Simulation summary

With r2SCAN+rVV10, we obtain for a Ge atom (bonded to 2 Cl, and to 3 Cu of the surface) of intact adsorbed GeCl2 on adsorbate-free Cu(111) (coverage 1.14 per nm²) (remark: at best metastable, as a reacted form is lower) a shortest Ge–Cl bond length of 2.38 Å, a d_max(Ge–Cl) of 2.39 Å, a distance from Ge to the nearest surface Cu atom of 2.39 Å, a longest Ge–Cu bond length to the surface of 2.83 Å and a height along the surface normal, measured from the adsorbate-free slab's topmost heavy atom of 2.2 Å.